DFT results

Crystal & Symmetry & System & Method & Remark & Result \\
\hline
Si(100)-(2×1), with one H on each dimer atom, after adding 2.5 HCl per nm² & - & one impact of a neutral 25 eV Ar atom, impacting along the normal, with in-plane distances of 0.89 Å from H (0.8 Å below the surface top) and 0.40 Å from Si (2.1 Å below the surface top), at 0 K & r²SCAN+rVV10 on r²SCAN geometries & not checked against measurements; a longer run might end differently; one trajectory, not a mean & net energy change of the relaxed slab plus any departed species at rest, relative to the pristine slab and the free projectile 3.20 eV \\
C on O's site with added H near the interface of amorphous HfO2 on amorphous InGaZnO4 & - & 1.0 Å into the amorphous InGaZnO4 from interface 2 & HISS & one site in one model; not checked against measurements & H binding energy at fixed charge state q = 0 (free-atom reference, positive = bound) 2.54 eV; H binding energy at fixed charge state q = -1 (free-atom reference, positive = bound) 3.77 eV \\
copper & Fm-3m, no. 225 & substitutional-interstitial Co-B pair (Co on the Cu site), supercell size: 108 sites & r2SCAN & - & Co–B distance in the lowest-energy configuration found 1.83 Å \\
α-alumina & - & point defect Ag_Al, total magnetic moment 1 μB for q = -1 and 0 μB for q = -2 & HSE06 & such barriers missed their lab check, and real ones can be far lower & electron capture barrier Eb (classical, CCD, initial charge state q = -1) 1.72 eV; ΔEb for e⁻ capture (Marcus), initial charge state -1 1.42 eV; Marcus-theory energy barrier to hole capture, initial charge -2 0.84 eV \\
interstitial H in the GeO2/Ge(001) interface region & - & 0.3 Å into the amorphous GeO2 from interface 2, bonded to 1 O at charge +1, bonded to 1 O at charge -1, Fermi level at the VBM of Ge, against H2 molecules & r2SCAN & one site in one model; includes a wider rearrangement of the stack; the H stays a proton, with its electrons on the stack's own atoms; not checked against measurements & E_f (q = -1) 0.98 eV \\
intermediate II of the aqueous-phase hydrolysis of Si–O in Si(OSiH3)(OH)2–OSiH3 (SiO2 cluster) & - & 4 further explicit waters, in pure water, associative path; at this point: adduct & B3LYP-D4/C-PCM & - & Si–O distance to the leaving group 1.803 Å \\
decomposition of SiH2I2* to SiH2I* + I* over silicon-terminated tetragonal WSi2(112) with preadsorbed chlorine (8.0 atoms/nm²) & - & 1.24 nm² surface supercell & RPBE//rev-vdW-DF2 & the surface itself rearranges; the layer rearranges into a lower form than its reference; the layer has a lower arrangement that the search missed; counts from the reactant's rearranged layer; the top may be too high, as its layer is in a higher form than the reactant's; may include a further rebuilding of the surface; no saddle, and the path may rise further; the reactant is unbound in this method, so this means little & Ea along the proposed path (from the adsorbed reactant) 3.81 eV \\
octafluorocyclobutane adsorbed on fluorinated monoclinic ZrO2(-111), with 18.0 F per nm² & - & molecular adsorption, coverage 0.75 nm⁻² & r²SCAN+rVV10 & the surface is metastable, as it has a lower form & slab deformation energy 0.04 eV; deformation energy of the adsorbate 0.02 eV; interaction energy between the distorted adsorbate and distorted surface -0.56 eV; adsorption energy contribution from nonlocal vdW correlation -0.35 eV \\
amorphous CaMgSi2O6 & - & reaction Ca-O + NH3 → Ca-NH2 + H-O of one molecule with one Ca-O bond, at one 2.38 Å bond picked for a low transition state, with the attacked Ca bonded to 5 O, and the leaving O to 1 Si and 3 Ca at angles of 112°, 118° and 136° to the bond & r²SCAN on r²SCAN+rVV10 geometries & not checked against measurements; a learned potential made the glass; other bonds change too; the search is unsure in glasses with a metal & pre-reactive complex energy relative to the separated reactants (free molecule and empty glass) 0.25 eV \\
Gd-doped polar orthorhombic HfO2 (Pca2₁) with Gd on 12.5% of cation sites and charge-compensating vacancies on 3.12% of O sites & - & in-plane cell vectors of the polar phase's (001) plane scaled by +2% biaxial strain, own orientation of lowest energy, one special quasi-random Hf28Gd4O62 cell & HSE06 on r²SCAN+rVV10 geometries & not checked against measurements & ΔE vs. polar Pca21 film -11.8 meV per formula unit \\
a rearranged form of hydroxylated tetragonal SrTiO3(001), SrO-ended, with OH that bridge two Sr and lattice OH, after adsorbing 6.6 HCl per nm² & - & 1.21 nm² cell & r²SCAN+rVV10 & a rebuilt layer, which a real surface needn't reach & mean net atomic charge (Bader) before modification, surface O that gains 1 added H neighbours -1.29 e; average Bader charge on surface O atoms with 1 added H, after surface modification -1.31 e; mean length of the intact back bonds to Sr, Ti before the modification (surface O bonded to 1 H of the added atoms) 2.292 Å; mean length of the intact back bonds to Sr, Ti after the modification (surface O bonded to 1 H of the added atoms) 2.385 Å \\
rhombohedral lanthanum aluminate & R-3c, no. 167 & point defect v_Al, total magnetic moment 1 μB for q = -2 and 0 μB for q = -3 & HSE06 & one charge is never the lowest (negative U); such values missed their lab check & emission linewidth at 0 K for electron capture by the -2 charge state 0.59 eV \\